Computed values

W diffusion along the Σ7 (21-30)[0001] symmetric tilt grain boundary in hcp Ru; RPBE (remark: the same calculation in r2SCAN missed its lab check; may depend on the cell's width); migration barrier of the W interstitial or interstitialcy (along [4-510]): 3.80 eV